DFT results

When orthorhombic Pb2Sn2Se3Te (space group Amm2, No. 38) is calculated with r²SCAN+rVV10, the lattice constant a is 8.771 angstrom, the lattice parameter b is 4.328 angstrom, the c-axis lattice parameter is 12.06 angstrom, the D_calc is 7.372 g cm⁻³ and the mean nearest-neighbour distance is 2.814 angstrom.